Computed values

compound, space group, functional, result
Sr5Bi2Te2, P21/c, r2SCAN+rVV10, density 5.50 g/cm³; cohesive energy 3.73 eV/atom
BeCN2, Cmc21, r2SCAN, density 2.70 g/cm³; energy above competing phases -82 meV/atom; cohesive energy 5.84 eV/atom
SrTbIr4, R-3m, r2SCAN, density 15.21 g/cm³; states at Fermi level 0.85 per eV per atom
RhAuZn, P4/nmm, r2SCAN, density 13.51 g/cm³; energy above competing phases 80 meV/atom; cohesive energy 3.63 eV/atom; states at Fermi level 0.45 per eV per atom
Ra2ZnTeO6, P-3m1, r2SCAN, density 8.45 g/cm³; energy above competing phases 9 meV/atom; cohesive energy 4.50 eV/atom
ZnRe2N4, P63/mmc, r2SCAN, density 10.43 g/cm³; energy above competing phases 13 meV/atom; cohesive energy 5.27 eV/atom
BaNi9Al10, P3m1, r2SCAN, density 5.48 g/cm³; energy above competing phases 47 meV/atom; cohesive energy 4.58 eV/atom; states at Fermi level 0.48 per eV per atom
Mg4SnGe11Se24, P312, r2SCAN, density 4.79 g/cm³; energy above competing phases 50 meV/atom; cohesive energy 3.33 eV/atom
Mg2PdO4, P1, r2SCAN, density 4.77 g/cm³; energy above competing phases 36 meV/atom; cohesive energy 4.61 eV/atom
Zr19Te20, R3m, r2SCAN, density 7.35 g/cm³; energy above competing phases 29 meV/atom; cohesive energy 4.95 eV/atom; states at Fermi level 0.24 per eV per atom
SrY11Zn2S10, P4/nmm, r2SCAN, density 4.73 g/cm³; energy above competing phases 24 meV/atom; cohesive energy 5.27 eV/atom; states at Fermi level 0.34 per eV per atom
CrZr31O15N33, P1, r2SCAN, density 5.72 g/cm³; energy above competing phases 31 meV/atom; cohesive energy 7.05 eV/atom